With DFT-r2SCAN, we obtain for Cu at infinite dilution in NbHf3C3N [Pm-3m] an E_sol(Cu) of 2.98 eV, a dissolution energy of copper at saturation of 2.98 eV, a Cu impurity relaxation volume Ω_rel of -1.3 Å3 and a change in heat of solution ΔH_sol on going from the elemental reference to saturation of 0.00 eV.
Calculations on Cu at infinite dilution in Zr5Al2C3 (zirconium aluminum carbide) [R-3m] with DFT-r2SCAN yield an E_sol(Cu) of 0.60 eV, a dissolution energy of copper at saturation of 1.11 eV, a Cu impurity relaxation volume Ω_rel of -1.6 Å3 and a change in heat of solution ΔH_sol on going from the elemental reference to saturation of 0.51 eV.
With DFT-r2SCAN, we obtain for Cu at infinite dilution in intermetallic Ti3Tc3Co [Cmcm] an E_sol(Cu) of 0.61 eV, a dissolution energy of copper at saturation of 0.61 eV, a Cu impurity relaxation volume Ω_rel of -4.9 Å3 and a change in heat of solution ΔH_sol on going from the elemental reference to saturation of 0.00 eV.
Calculations on a dilute Cu solute in inverse Heusler Fe2CoSi [F-43m] with DFT-r2SCAN yield an E_sol(Cu) of 0.17 eV, a dissolution energy of copper at saturation of 0.17 eV, a Cu impurity relaxation volume Ω_rel of 3.8 Å3 and a change in heat of solution ΔH_sol on going from the elemental reference to saturation of 0.00 eV.
With DFT-r2SCAN, we obtain for Cu at infinite dilution in VMnB8 (vanadium manganese boride) [P21212] an E_sol(Cu) of 1.76 eV, a dissolution energy of copper at saturation of 1.76 eV, a Cu impurity relaxation volume Ω_rel of -0.6 Å3 and a change in heat of solution ΔH_sol on going from the elemental reference to saturation of 0.00 eV.
Calculations on Cu at infinite dilution in Co4W4B3C [Pm] with DFT-r2SCAN yield an E_sol(Cu) of 1.05 eV, a dissolution energy of copper at saturation of 1.05 eV, a Cu impurity relaxation volume Ω_rel of 8.4 Å3 and a change in heat of solution ΔH_sol on going from the elemental reference to saturation of 0.00 eV.
With DFT-r2SCAN, we obtain for Cu at infinite dilution in Zr3Ta8C7 (zirconium tantalum carbide) [P-3m1] an E_sol(Cu) of 3.07 eV, a dissolution energy of copper at saturation of 3.10 eV, a Cu impurity relaxation volume Ω_rel of 8.3 Å3 and a change in heat of solution ΔH_sol on going from the elemental reference to saturation of 0.04 eV.
With DFT-r2SCAN, we obtain for a dilute Cu solute in Ta2W7 [P-1] an E_sol(Cu) of 1.86 eV, a dissolution energy of copper at saturation of 1.86 eV, a Cu impurity relaxation volume Ω_rel of -4.2 Å3 and a change in heat of solution ΔH_sol on going from the elemental reference to saturation of 0.00 eV.
With DFT-r2SCAN, we obtain for a dilute Cu solute in MgHf3C2N2 [R-3m] an E_sol(Cu) of 2.53 eV, a dissolution energy of copper at saturation of 2.75 eV, a Cu impurity relaxation volume Ω_rel of 6.1 Å3 and a change in heat of solution ΔH_sol on going from the elemental reference to saturation of 0.22 eV.
With DFT-r2SCAN, we obtain for Cu at infinite dilution in UCo2B2 (uranium cobalt boride) [I4/mmm] an E_sol(Cu) of 1.12 eV, a dissolution energy of copper at saturation of 1.12 eV, a Cu impurity relaxation volume Ω_rel of 5.8 Å3 and a change in heat of solution ΔH_sol on going from the elemental reference to saturation of 0.00 eV.
Calculations on Cu at infinite dilution in ZrHfSc3CN4 [P63mc] with DFT-r2SCAN yield an E_sol(Cu) of 2.03 eV, a dissolution energy of copper at saturation of 2.11 eV, a Cu impurity relaxation volume Ω_rel of 8.1 Å3 and a change in heat of solution ΔH_sol on going from the elemental reference to saturation of 0.07 eV.
Calculations on Cu at infinite dilution in HfTi3N4 (hafnium titanium nitride) [Pm-3m] with DFT-r2SCAN yield an E_sol(Cu) of 1.91 eV, a dissolution energy of copper at saturation of 1.91 eV, a Cu impurity relaxation volume Ω_rel of 0.8 Å3 and a change in heat of solution ΔH_sol on going from the elemental reference to saturation of 0.00 eV.
Calculations on a dilute Cu solute in RhIr2 [P63/mmc] with DFT-r2SCAN yield an E_sol(Cu) of 0.27 eV, a dissolution energy of copper at saturation of 0.27 eV, a Cu impurity relaxation volume Ω_rel of -1.4 Å3 and a change in heat of solution ΔH_sol on going from the elemental reference to saturation of 0.00 eV.
Calculations on Cu at infinite dilution in ScCoC2 (scandium cobalt carbide) [P4/nmm] with DFT-r2SCAN yield an E_sol(Cu) of 0.86 eV, a dissolution energy of copper at saturation of 0.86 eV, a Cu impurity relaxation volume Ω_rel of 2.2 Å3 and a change in heat of solution ΔH_sol on going from the elemental reference to saturation of 0.00 eV.
With DFT-r2SCAN, we obtain for Cu at infinite dilution in Re2B3 (rhenium boride) [R-3m] an E_sol(Cu) of 2.03 eV, a dissolution energy of copper at saturation of 2.03 eV, a Cu impurity relaxation volume Ω_rel of -1.0 Å3 and a change in heat of solution ΔH_sol on going from the elemental reference to saturation of 0.00 eV.
Calculations on Cu at infinite dilution in Hf4TiN4 (hafnium titanium nitride) [I4/m] with DFT-r2SCAN yield an E_sol(Cu) of 2.42 eV, a dissolution energy of copper at saturation of 2.64 eV, a Cu impurity relaxation volume Ω_rel of 1.2 Å3 and a change in heat of solution ΔH_sol on going from the elemental reference to saturation of 0.21 eV.
Calculations on a dilute Cu solute in TaW3 [Cmcm] with DFT-r2SCAN yield an E_sol(Cu) of 1.85 eV, a dissolution energy of copper at saturation of 1.85 eV and a Cu impurity relaxation volume Ω_rel of -3.9 Å3.
With DFT-r2SCAN, we obtain for a dilute Cu solute in ReOs [Pmma] an E_sol(Cu) of 0.88 eV, a dissolution energy of copper at saturation of 0.88 eV, a Cu impurity relaxation volume Ω_rel of -1.8 Å3 and a change in heat of solution ΔH_sol on going from the elemental reference to saturation of 0.00 eV.
With DFT-r2SCAN, we obtain for a dilute Cu solute in Hf3Zr6N [Cmc21] an E_sol(Cu) of 0.76 eV, a dissolution energy of copper at saturation of 1.33 eV, a Cu impurity relaxation volume Ω_rel of -8.5 Å3 and a change in heat of solution ΔH_sol on going from the elemental reference to saturation of 0.57 eV.
With DFT-r2SCAN, we obtain for Cu at infinite dilution in TiTaB2 (titanium tantalum boride) [Cmcm] an E_sol(Cu) of 1.55 eV, a dissolution energy of copper at saturation of 1.81 eV, a Cu impurity relaxation volume Ω_rel of 8.4 Å3 and a change in heat of solution ΔH_sol on going from the elemental reference to saturation of 0.26 eV.
With DFT-r2SCAN, we obtain for a dilute Cu solute in Ta3W5Mo4 [C2/m] an E_sol(Cu) of 1.84 eV, a dissolution energy of copper at saturation of 1.84 eV, a Cu impurity relaxation volume Ω_rel of -4.9 Å3 and a change in heat of solution ΔH_sol on going from the elemental reference to saturation of 0.00 eV.
Calculations on Cu at infinite dilution in Ta2Zr2C3N [I4/mmm] with DFT-r2SCAN yield an E_sol(Cu) of 2.58 eV, a dissolution energy of copper at saturation of 2.58 eV, a Cu impurity relaxation volume Ω_rel of 1.5 Å3 and a change in heat of solution ΔH_sol on going from the elemental reference to saturation of 0.00 eV.
Calculations on Cu at infinite dilution in Ti2V4C5 (titanium vanadium carbide) [P3112] with DFT-r2SCAN yield an E_sol(Cu) of 3.34 eV, a dissolution energy of copper at saturation of 3.34 eV, a Cu impurity relaxation volume Ω_rel of 2.0 Å3 and a change in heat of solution ΔH_sol on going from the elemental reference to saturation of 0.00 eV.
With DFT-r2SCAN, we obtain for Cu at infinite dilution in MoW2ZrScC5 [Pmn21] an E_sol(Cu) of 3.11 eV, a dissolution energy of copper at saturation of 3.11 eV, a Cu impurity relaxation volume Ω_rel of 9.6 Å3 and a change in heat of solution ΔH_sol on going from the elemental reference to saturation of 0.00 eV.